c-boron nitride; HSE06 hybrid DFT; calculated widest gap near the Fermi level: 5.803 eV; calculated gap between filled and empty levels: 5.803 eV [measured: band gap = 6.5 eV (cubic, 300 K)]
orthorhombic MoSTe (space group Pnma), P_S center, 1 of 8 replaced; DD-r2SCANH (remark: doubtful: a missing or small moment may come from starting with too little spin, or none); calculated widest gap near the Fermi level: 0.601 eV; calculated gap between filled and empty levels: 0.000 eV; net spin moment of the cell: 0.000 μB; largest spin moment on one atom: 0.000 μB
trigonal S5Se5Sn3Zr2 (space group P3m1), P_S center (site 3 of 5), 1 of 15 replaced; r2SCAN+D3(BJ); calculated widest gap near the Fermi level: 0.659 eV; calculated gap between filled and empty levels: 0.000 eV
rhombohedral Ba4BrHN2 (space group R-3m), V_Ba^0 center (3-fold site), supercell of 32 atoms; HSE06 hybrid DFT; calculated widest gap near the Fermi level: 0.878 eV; calculated gap between filled and empty levels: 0.327 eV; net spin moment of the cell: 2 μB; largest spin moment on one atom: 0.652 μB